NbMo3Al2C2 (P3m1), Ge substituting for Al (next to 6 Al, 3 Mo and 3 Nb), 1 in 8 by DFT-r2SCAN => substitution energy E_sub 0.59 eV
IrRh3 (I4/mmm), Mn substituting for Rh (site 1 of 2), 1 in 24 by r2SCAN+rVV10 (remark: doubtful) => net μ_spin per cell 3.679 μB
tetragonal intermetallic MoFeIr₆ (P4/mmm), neutral molybdenum monovacancy, 32-atom supercell, referenced to the pure elements by DFT-PBEsol (remark: not the ground state) => formation enthalpy 3.20 eV
tetragonal intermetallic PdIn₄ (P4/nbm), (001) surface, 17.4 Å thick by DFT (LDA) => calculated energy gap 0.00 eV
rhombohedral intermetallic InAu₃Sn₃ (R3̄), (101̄1) surface, 13.1 Å thick by SevenNet-0 (machine-learned potential) => surface energy per unit area 0.21 J m⁻²
tetragonal intermetallic Au₂Cu (I4/mmm), (001) surface, 21.9 Å thick by v2-sregTM => DOS within ~0.2 eV of E_F 0.262 states/eV per atom
wurtzite magnesium selenide (P6₃mc), iridium on the magnesium site, 4.17% Ir substitution by DFT-HSE06 => calculated largest gap near E_F 2.201 eV, calculated energy gap between occupied and unoccupied states 2.201 eV, net μ_spin per cell 3 μB, largest atomic spin magnetic moment 1.803 μB; vs measured: undoped MgSe (zinc blende, F-43m): band gap = 4.05 eV (300 K)
cubic strontium scandate (Fd3̄m), tin on the scandium site, 1-in-8 replacement by r2SCAN+rVV10 => substitution energy E_sub 6.70 eV